DFT results

According to DFT-r2SCAN, Nb3Ni4Ge4 (space group No. 71) has a V_zz(Ni) of 1.63 ×10²¹ V/m², an electric field gradient asymmetry η at the nickel nucleus of 0.40, an absolute value of the nuclear quadrupole coupling constant of nickel of 6.37 MHz and a Ni NQR frequency ν_NQR (highest line) of 3.27 MHz.

At the r²SCAN+U+rVV10 level, NaMnBr3 (space group No. 148) shows a magnetization M of 0.0 μB/atom.

At the DFT-r2SCAN level, NbPdGe (space group No. 62) shows a 4p orbital population per Ge atom (occupied states) of 2.9 and a Ge 4p-band center vs. E_F (occupied states) of -3.99 eV.

At the r²SCAN+U level, CrV(PO4)2 (space group No. 1) shows a 2p orbital population per O atom (occupied states) of 5.0 and an occupied O 2p band center relative to the valence band maximum of -4.79 eV.

At the r²SCAN+rVV10 level, Sb-121 Mossbauer data on Y10Bi3Sb3 (space group No. 189) shows an isomer shift (IS) at the Sb site relative to InSb of 1.65 mm/s, a Sb quadrupole coupling constant of -2.77 mm/s, a V_zz(Sb) of 6.32 ×10²¹ V/m² and an electric field gradient asymmetry η at the antimony nucleus of 0.26.

According to r²SCAN shifted to the HSE06 gap, YAlO3 (yttrium orthoaluminate) (space group No. 74) has an absorption threshold for vertical transitions at α = 1 μm⁻¹ of 6.67 eV, a calculated onset energy in excess of the band gap E_g of 0.66 eV, an absorption threshold for vertical transitions at α = 10 μm⁻¹ of 7.43 eV, an α at 589 nm (direct transitions only) of 0.00 per μm and an ideal solar conversion efficiency of a 0.5 micron thick PV cell without phonon-assisted absorption of 0.0 %.

At the DFT-r2SCAN level, Ta4CTe5 (space group C2/m) shows a D(E_F) with spin-orbit interaction of 0.33 per eV per atom.

At the DFT-HSE06 level, Ba2AgTeO6 (space group No. 225) shows a calculated bandgap E_g for a single spin orientation of 2.80 eV.

According to DFT-r2SCAN, Li2BaCaP2 (space group No. 164) has an energy above the hull (EAH) of 5 meV per atom, a cohesive energy per atom of 3.49 eV atom⁻¹ and a density of 3.17 g/cm^3.

According to r²SCAN+rVV10, C17H17NO2S (space group P21) has an energy above the hull (EAH) of 163 meV per atom, a cohesive energy per atom of 4.99 eV atom⁻¹ and a density of 1.48 g/cm^3.

According to r²SCAN+U+rVV10, CsCo2PuBr8 (space group No. 148) has a magnetization M of 0.0 μB/atom.

At the DFT-r2SCAN level, ScRhCuZn (space group No. 216) shows a DOS at the Fermi level of 0.57 per eV per atom.

At the DFT-r2SCAN level, Mo3Al2Ge4 (space group No. 5) shows a plasma energy of 2.41 eV, a r.m.s. Fermi speed of 2.51 ×10⁵ m/s, a resistivity–mean free path product (ρλ) of 24.3 ×10⁻¹⁶ Ω m², a minimum plasma frequency of 2.04 eV, a largest intraband plasma frequency of 3.01 eV and a ρλ along the most favorable axis of 16.7 ×10⁻¹⁶ Ω m².

At the DFT-r2SCAN level, HfNbMo (space group No. 38) shows a volume per atom of 19 Å^3/atom.

According to r²SCAN+rVV10, C12H10N2NiO4 (space group No. 15) has a CBM effective mass of 2.20 m_0.

At the DFT-r2SCAN level, Ba2Ag2F7 (space group No. 12) shows an energy above the hull (EAH) of 106 meV per atom, a cohesive energy per atom of 4.21 eV atom⁻¹ and a density of 5.49 g/cm^3.

At the DFT-r2SCAN level, V2IrGa (space group Immm) shows a volume per atom of 14 Å^3/atom.

According to DFT-r2SCAN, Fe2Ni5Cu (space group No. 139) has a L* of 85, a colour parameter a* of -1, a b* coordinate in CIELAB colour space of 0.00 and a C* value in CIELAB color space of 1.

At the DFT-r2SCAN level, ZrCu4Al8 (space group No. 139) shows a bulk modulus of 125 GPa.

At the r²SCAN+rVV10 level, KPa2S5 (space group No. 71) shows a magnetisation μ_0M of 0.059 T and a spin polarization at the Fermi level of 100 %.

According to r²SCAN+rVV10, KNa2PSe4 (space group No. 114) has a volume per atom of 26 Å^3/atom.

At the r²SCAN+rVV10 level, SrAu2GeSe2S2 (space group No. 5) shows a 11 component of the elastic stiffness tensor in Voigt notation of 58.1 GPa, a 12 component of the elastic stiffness tensor in Voigt notation of 22.7 GPa, a 13 component of the elastic stiffness tensor in Voigt notation of 30.6 GPa, a 22 component of the elastic stiffness tensor in Voigt notation of 52.7 GPa, a 23 component of the elastic stiffness tensor in Voigt notation of 18.3 GPa and a 33 component of the elastic stiffness tensor in Voigt notation of 62.4 GPa.

According to r²SCAN+rVV10, MoO2Br2 (molybdenum dibromide dioxide) (space group No. 9) has a m*_DOS,h of 4.6 m_0, a hole effective density of states (Nv) at 300 K of 2.5e+20 cm⁻³ and an energy separation between the two highest valence bands of 0.02 eV.

According to DFT-r2SCAN, Nb6CrRu (space group No. 139) has a bulk modulus of 203 GPa.

According to r²SCAN+U, LiFe(PO4)(OH) (lithium iron hydroxyphosphate) (space group No. 2) has an absolute value of the nuclear quadrupole coupling constant of hydrogen of 0.245 MHz, a H NQR frequency ν_NQR (highest line) of 0.188 MHz, a V_zz(P) of -0.88 ×10²¹ V/m² and an electric field gradient asymmetry η at the phosphorus nucleus of 0.49.

According to DFT-r2SCAN, CeNi9Si4 (space group No. 140) has an unscreened intraband plasma energy of 2.35 eV, a minimum principal-axis bare plasma energy ħω_p,min of 1.98 eV, a lowest-energy plasmon of 17.57 eV, a −ε_1/ε_2 at 633 nm of 0.21, a solar absorptivity of the opaque material of 39 % and a daylight transmission at 10 nm thickness of 31 %.

According to DFT-r2SCAN, FeIr4Al3 (space group No. 123) has a magnitude of the spin contribution to the iron magnetic moment in the presence of SOC of 3.41 μB, a magnitude of the spin contribution to the iridium magnetic moment in the presence of SOC of 0.28 μB and a net spin moment with SOC of 4.52 μB per formula unit.

At the DFT-r2SCAN level, Ag5MgS4 (space group No. 71) shows an ε_2^inter(0.5 eV) of 6.3, an ε_2^inter(0.75 eV) of 6.4, an ε_2^inter(1 eV) of 6.7, an ε_2^inter(1.25 eV) of 1.8, an ε_2^inter(1.5 eV) of 0.80 and an ε_2^inter(2 eV) of 1.7.

According to DFT-r2SCAN, CaSc2ZrO6 (space group No. 146) has a shear modulus μ of 75.7 GPa, a tensile modulus of 197 GPa, a Poisson ratio of 0.30, a density of 4.21 g/cm^3, a K of 159 GPa and an A^U of 0.21.

According to r²SCAN+rVV10, C15H11BrO2S (space group No. 2) has a 24 component of the elastic stiffness tensor in Voigt notation of 0.9 GPa, a 25 component of the elastic stiffness tensor in Voigt notation of 1.8 GPa, a 26 component of the elastic stiffness tensor in Voigt notation of 3.9 GPa, a 34 component of the elastic stiffness tensor in Voigt notation of 7.2 GPa, a 35 component of the elastic stiffness tensor in Voigt notation of 0.7 GPa and a 36 component of the elastic stiffness tensor in Voigt notation of 2.1 GPa.

At the r²SCAN+U level, AgCdMnCl6 (space group No. 163) shows a 4d orbital population per Ag atom (occupied states) of 9.7, an Ag 4d-band center vs. E_F (occupied states) of -2.52 eV, a 4d orbital population per Cd atom (occupied states) of 10, a Cd 4d-band center vs. E_F (occupied states) of -7.43 eV, a 3d orbital population per Mn atom (occupied states) of 5.1 and a Mn 3d-band center vs. E_F (occupied states) of -3.62 eV.

At the DFT-r2SCAN level, FePd4Cu3 (space group No. 123) shows a magnetisation μ_0M of 0.45 T and a spin polarization at the Fermi level of -32 %.